{"compound": "N-for-O substitution at the (010)-plane 180° ferroelectric domain wall in o-phase (Pca2_1) Hf0.5Zr0.5O2", "system": "with the tetragonal pattern kept and the polar layers in register, cations ordered in planes that alternate along c, at -2% biaxial strain across the polar axis, charge -1, defect at (0.25, 0.75, 0.25) of the non-polar parent's cell, 3-fold O site, one defect per 53 Å² of wall", "method": "r2SCAN+rVV10", "shortest bond distance around N at the energetically preferred domain-wall site [Å]": 2.05, "net Bader charge of N at its preferred position at the wall [e]": -1.74, "smallest N bond length, lower-energy domain [Å]": 1.97, "Bader partial charge of the nitrogen atom in its preferred domain [e]": -1.66}
{"compound": "N dopant on the O sublattice at the (100)-plane 180° domain wall in tetragonal PbTiO3", "system": "with a and b clamped to SrTiO3, charge -1, defect at (0, 0.5, 0.5) of the non-polar parent's cell, one defect per 65 Å² of wall", "method": "r2SCAN+rVV10", "shortest bond distance around N at the energetically preferred domain-wall site [Å]": 1.92, "net Bader charge of N at its preferred position at the wall [e]": -1.48, "smallest N bond length, lower-energy domain [Å]": 1.92, "Bader partial charge of the nitrogen atom in its preferred domain [e]": -1.49}